rVV10 gives a neutral Hf-on-Zr antisite in HfZrSe2Te2 in P-3m1 (48-atom cell) a D(E) averaged from about 0.4 eV below to about 0.4 eV above EF of 0.237 states/eV per atom.
PBEsol predicts that Fe replacing Cu in NiAs-type CuSn in P63/mmc (1 out of 16) has a D(E) averaged from about 0.4 eV below to about 0.4 eV above EF of 0.379 states/eV per atom, a spin polarization near the Fermi level of -13.56 %, a total spin moment per cell of 1.028 μB and a highest spin moment of any atom of 1.282 μB.